Task: estimate the r2SCAN+U result for BiNiB3O7 (Aem2).
Answer: average volume of bismuth atoms by Bader partitioning 17.9 Å3, average volume of nickel atoms by Bader partitioning 8.8 Å3, average volume of boron atoms by Bader partitioning 1.2 Å3 and average volume of oxygen atoms by Bader partitioning 11.5 Å3

Task: estimate the r2SCAN meta-GGA result for Ni7Zn2Ga3 (Fmmm).
Answer: average volume of nickel atoms by Bader partitioning 11.6 Å3, average volume of zinc atoms by Bader partitioning 10.9 Å3 and average volume of gallium atoms by Bader partitioning 11.7 Å3

Task: estimate the r2SCAN meta-GGA result for ZrNb₇ (R3̄m, no. 166).
Answer: average volume of zirconium atoms by Bader partitioning 16.3 Å3 and average volume of niobium atoms by Bader partitioning 18.9 Å3

Q: What does r2SCAN meta-GGA give for ScWMo₂ (Imm2, no. 44)?
A: The average volume of scandium atoms by Bader partitioning is 10.1 Å3, the average volume of tungsten atoms by Bader partitioning is 20.0 Å3 and the average volume of molybdenum atoms by Bader partitioning is 18.3 Å3.

Task: estimate the r2SCAN meta-GGA result for Sc₂MgAu (P4/mmm, no. 123).
Answer: average volume of scandium atoms by Bader partitioning 13.3 Å3, average volume of magnesium atoms by Bader partitioning 9.3 Å3 and average volume of gold atoms by Bader partitioning 38.9 Å3

Q: What does r2SCAN+rVV10 give for C₁₄H₁₈N₄Se₂ (P1̄, no. 2)?
A: The average volume of carbon atoms by Bader partitioning is 9.5 Å3, the average volume of hydrogen atoms by Bader partitioning is 6.3 Å3, the average volume of nitrogen atoms by Bader partitioning is 13.4 Å3 and the average volume of selenium atoms by Bader partitioning is 29.8 Å3.

Q: What does r2SCAN+U give for Co₃O₂F₄ (P1̄, no. 2)?
A: The average volume of cobalt atoms by Bader partitioning is 8.3 Å3, the average volume of oxygen atoms by Bader partitioning is 12.8 Å3 and the average volume of fluorine atoms by Bader partitioning is 12.0 Å3.

Task: estimate the r2SCAN+rVV10 result for C6H4CsNO3 (P21/c).
Answer: average volume of cesium atoms by Bader partitioning 34.5 Å3, average volume of carbon atoms by Bader partitioning 9.2 Å3, average volume of oxygen atoms by Bader partitioning 17.7 Å3, average volume of nitrogen atoms by Bader partitioning 13.6 Å3 and average volume of hydrogen atoms by Bader partitioning 5.2 Å3

Q: What does r2SCAN meta-GGA give for RaSrCe2O6 (P21/m)?
A: The average volume of radium atoms by Bader partitioning is 26.3 Å3, the average volume of strontium atoms by Bader partitioning is 18.4 Å3, the average volume of cerium atoms by Bader partitioning is 15.5 Å3 and the average volume of oxygen atoms by Bader partitioning is 15.6 Å3.

Task: estimate the r2SCAN+rVV10 result for Na₃N (Pm3̄m, no. 221).
Answer: average volume of sodium atoms by Bader partitioning 16.3 Å3 and average volume of nitrogen atoms by Bader partitioning 54.6 Å3

Q: What does r2SCAN meta-GGA give for BaPd2Al2 (I4/mmm)?
A: The average volume of barium atoms by Bader partitioning is 26.2 Å3, the average volume of palladium atoms by Bader partitioning is 31.9 Å3 and the average volume of aluminum atoms by Bader partitioning is 9.8 Å3.

Task: estimate the r2SCAN+rVV10 result for Ba3Sb2S7 (C2/c).
Answer: average volume of barium atoms by Bader partitioning 26.2 Å3, average volume of antimony atoms by Bader partitioning 27.4 Å3 and average volume of sulfur atoms by Bader partitioning 30.2 Å3

Q: What does r2SCAN+rVV10 give for MnFeSe₄ (P2/m, no. 10)?
A: The average volume of manganese atoms by Bader partitioning is 10.2 Å3, the average volume of iron atoms by Bader partitioning is 10.2 Å3 and the average volume of selenium atoms by Bader partitioning is 25.1 Å3.

Task: estimate the r2SCAN meta-GGA result for NpCo₂Ge₂ (I4/mmm, no. 139).
Answer: average volume of neptunium atoms by Bader partitioning 20.5 Å3, average volume of cobalt atoms by Bader partitioning 13.3 Å3 and average volume of germanium atoms by Bader partitioning 17.1 Å3

Task: estimate the r2SCAN meta-GGA result for Ba₁₄Au₆N₃ (P3m1, no. 156).
Answer: average volume of barium atoms by Bader partitioning 34.6 Å3, average volume of gold atoms by Bader partitioning 49.1 Å3 and average volume of nitrogen atoms by Bader partitioning 23.0 Å3

Task: estimate the r2SCAN meta-GGA result for Mg₅Pd₆As (Cmmm, no. 65).
Answer: average volume of magnesium atoms by Bader partitioning 5.5 Å3, average volume of palladium atoms by Bader partitioning 23.8 Å3 and average volume of arsenic atoms by Bader partitioning 17.6 Å3

Q: What does r2SCAN meta-GGA give for Na₃YbTa₄O₁₂ (Pm, no. 6)?
A: The average volume of sodium atoms by Bader partitioning is 8.1 Å3, the average volume of ytterbium atoms by Bader partitioning is 13.5 Å3, the average volume of tantalum atoms by Bader partitioning is 9.3 Å3 and the average volume of oxygen atoms by Bader partitioning is 13.5 Å3.

Task: estimate the r2SCAN+rVV10 result for CeHgBr₆ (P3̄1m, no. 162).
Answer: average volume of cerium atoms by Bader partitioning 18.5 Å3, average volume of mercury atoms by Bader partitioning 20.9 Å3 and average volume of bromine atoms by Bader partitioning 37.7 Å3

Q: What does r2SCAN+rVV10 give for Cs₂NaYSb₂ (Ibam, no. 72)?
A: The average volume of cesium atoms by Bader partitioning is 44.0 Å3, the average volume of sodium atoms by Bader partitioning is 11.2 Å3, the average volume of yttrium atoms by Bader partitioning is 19.5 Å3 and the average volume of antimony atoms by Bader partitioning is 63.5 Å3.

Task: estimate the r2SCAN meta-GGA result for ScNbB₄ (Immm, no. 71).
Answer: average volume of scandium atoms by Bader partitioning 8.8 Å3, average volume of niobium atoms by Bader partitioning 12.2 Å3 and average volume of boron atoms by Bader partitioning 9.0 Å3

Task: estimate the r2SCAN+rVV10 result for C₃H₇CdCl₂NO₂ (Pna2₁, no. 33).
Answer: average volume of nitrogen atoms by Bader partitioning 12.5 Å3, average volume of hydrogen atoms by Bader partitioning 4.5 Å3, average volume of cadmium atoms by Bader partitioning 15.1 Å3, average volume of carbon atoms by Bader partitioning 7.1 Å3, average volume of oxygen atoms by Bader partitioning 15.1 Å3 and average volume of chlorine atoms by Bader partitioning 29.3 Å3

Q: What does r2SCAN+rVV10 give for C₁₆H₁₈ClNO (P1̄, no. 2)?
A: The average volume of carbon atoms by Bader partitioning is 9.2 Å3, the average volume of hydrogen atoms by Bader partitioning is 6.4 Å3, the average volume of oxygen atoms by Bader partitioning is 18.3 Å3, the average volume of nitrogen atoms by Bader partitioning is 14.1 Å3 and the average volume of chlorine atoms by Bader partitioning is 31.0 Å3.

Q: What does r2SCAN+rVV10 give for La₁₀Ge₃Se₇ (C2/m, no. 12)?
A: The average volume of lanthanum atoms by Bader partitioning is 23.6 Å3, the average volume of germanium atoms by Bader partitioning is 36.4 Å3 and the average volume of selenium atoms by Bader partitioning is 33.5 Å3.

Q: What does r2SCAN meta-GGA give for Rh2TiSb (I4/mmm)?
A: The average volume of rhodium atoms by Bader partitioning is 17.2 Å3, the average volume of titanium atoms by Bader partitioning is 9.6 Å3 and the average volume of antimony atoms by Bader partitioning is 18.3 Å3.